Simulation summary

Task: estimate the transition-state theory on r2SCAN+rVV10 result for the reaction O-H* + HfCp(OMe)3 → O-Hf(C5H5)(OMe)2* + MeOH (HfCp(OMe)3 = (cyclopentadienyl)trimethoxohafnium) at a full inhibitor layer of bis(dimethylamino)dimethylsilane (bound by SiMe2(NMe2)2 + H* → SiC4H12N* + C2H7N; 1.7 per nm²) on non-crystalline HfO$_{2}$ with 6.7 surface OH groups per square nanometer (1.19 nm² cell, gas at 10 Pa) (remark: not checked against measurements; from a constrained structure, not a true saddle; includes a rearrangement of the surface; one patch of a glass that a learned potential made; the top may be a constrained point on the way into the layer; with estimated vibrations).
Answer: log10 of the net rate per site in s⁻¹ at 150 °C, ignoring competing reactions -6.5, log10 of the net rate per site in s⁻¹ at 250 °C, ignoring competing reactions -6.5 and log10 of the net rate per site in s⁻¹ at 350 °C, ignoring competing reactions -6.5

Task: estimate the transition-state theory on rev-vdW-DF2//r2SCAN+rVV10 result for the reaction O-H* + HfCl4 → O-HfCl3* + HCl at a full inhibitor layer of (tert-butyl)(dimethylamino)dimethylsilane (bound by SiMe2(tBu)(NMe2) + H* → SiC6H15* + C2H7N; 2.1 per nm²) on non-crystalline SiO$_{2}$ with 4.1 surface OH groups per square nanometer (1.45 nm² cell, gas at 10 Pa) (remark: not checked against measurements; one patch of a glass that a learned potential made; the slab has a lower form; with estimated vibrations).
Answer: log10 of the net rate per site in s⁻¹ at 150 °C, ignoring competing reactions -3.1, log10 of the net rate per site in s⁻¹ at 250 °C, ignoring competing reactions -2.6 and log10 of the net rate per site in s⁻¹ at 350 °C, ignoring competing reactions -2.3

Q: What does transition-state theory on rev-vdW-DF2//r2SCAN+rVV10 give for the reaction [C4H9S]* + Ru(dmpd)2 → dmpd* + [C4H9S]Ru(dmpd) (Ru(dmpd)2 = bis(2,4-dimethylpentadienyl)ruthenium) at a full inhibitor layer of butanethiol (bound by BuSH → C4H9S* + ½ H2; 6.1 per nm²), less one molecule per cell, on Cu(111) (clean surface) (1.48 nm² cell, gas at 10 Pa) (remark: not checked against measurements; an inhibitor lifts off the surface, over an unknown barrier; from a constrained structure, not a true saddle; the final products' energy is unknown; with estimated vibrations)?
A: The log10 of the net rate per site in s⁻¹ at 150 °C, ignoring competing reactions is -52.2, the log10 of the net rate per site in s⁻¹ at 250 °C, ignoring competing reactions is -42.4 and the log10 of the net rate per site in s⁻¹ at 350 °C, ignoring competing reactions is -35.7.

Task: estimate the transition-state theory on r2SCAN+rVV10 result for the reaction Hf(NMe2)4 → Hf(NMe2)3* + NMe2* (Hf(NMe2)4 = tetrakis(dimethylamido)hafnium) at a full inhibitor layer of butanethiol (bound by BuSH → C4H9S* + ½ H2; 6.1 per nm²), less one molecule per cell, on W(110) (clean surface) (1.48 nm² cell, gas at 10 Pa) (remark: not checked against measurements; from a constrained structure, not a true saddle; the final products' energy is unknown; the reference layer relaxed to a lower form; with estimated vibrations).
Answer: log10 of the net rate per site in s⁻¹ at 150 °C, ignoring competing reactions -65.4, log10 of the net rate per site in s⁻¹ at 250 °C, ignoring competing reactions -54.3 and log10 of the net rate per site in s⁻¹ at 350 °C, ignoring competing reactions -46.7

Q: What does transition-state theory on r2SCAN+rVV10 give for the reaction MoCl5 → MoCl4* + Cl* at a full inhibitor layer of (dimethylamino)trimethylsilane (bound by SiMe3(NMe2) → SiC5H14N* + ½ H2; 2.2 per nm²) on Ru(10$\bar{1}$0) (clean surface) (0.92 nm² cell, gas at 10 Pa) (remark: not checked against measurements; r2SCAN+rVV10's magnetism here may be an artefact; the product can fall back, so it assumes a further step that takes 1 s; with estimated vibrations)?
A: The log10 of the net rate per site in s⁻¹ at 250 °C, ignoring competing reactions is -3.5, the log10 of the net rate per site in s⁻¹ at 400 °C, ignoring competing reactions is -2.7 and the log10 of the net rate per site in s⁻¹ at 550 °C, ignoring competing reactions is -2.1.

Q: What does transition-state theory on optB88-vdW//r2SCAN+rVV10 give for the reaction Si-H* + GeCl4 → Si-Cl* + GeHCl3 on H-passivated Si(110) with a single H bonded to every outermost Si atom (1.25 nm² cell, gas at 10 Pa) (remark: r2SCAN+rVV10 missed its lab check on sticking probabilities)?
A: The log10 of the net rate per site in s⁻¹ at 150 °C, ignoring competing reactions is -14.9, the log10 of the net rate per site in s⁻¹ at 250 °C, ignoring competing reactions is -12.0, the log10 of the net rate per site in s⁻¹ at 350 °C, ignoring competing reactions is -10.0 and the log10 of the net rate per site in s⁻¹ at 450 °C, ignoring competing reactions is -8.5.

Task: estimate the transition-state theory on optB88-vdW//r2SCAN+rVV10 result for the reaction C4H9S* → C4H9* + S* at a full inhibitor layer of butanethiol (bound by BuSH → C4H9S* + ½ H2; 5.6 per nm²) on bare TiN(100) (1.78 nm² cell) (remark: r2SCAN+rVV10 missed its lab check on layers' densities and losses; the loss may only thin the layer; the product can fall back, so it assumes a further step that takes 1 s; the products may lie far above their lowest places; with estimated vibrations).
Answer: log10 of the net rate per site in s⁻¹ at 150 °C, ignoring competing reactions -25.1

Task: estimate the transition-state theory on optB88-vdW//r2SCAN+rVV10 result for the reaction O-H* + Ru(tmm)(CO)3 → O-Ru(CO)3(tmm·H)* (Ru(tmm)(CO)3 = tricarbonyl(trimethylenemethane)ruthenium) at a full inhibitor layer of 3-hexyne (bound by hexyne + H* → C6H11*; 2.7 per nm²), less one molecule per cell, on amorphous WO3 with 4.1 OH per nm² (a model of tungsten's native oxide) (1.46 nm² cell, gas at 10 Pa) (remark: not checked against measurements; one patch of a glass that a learned potential made; the product can fall back, so it assumes a further step that takes 1 s; with estimated vibrations).
Answer: log10 of the net rate per site in s⁻¹ at 150 °C, ignoring competing reactions -11.3, log10 of the net rate per site in s⁻¹ at 250 °C, ignoring competing reactions -11.8 and log10 of the net rate per site in s⁻¹ at 350 °C, ignoring competing reactions -12.2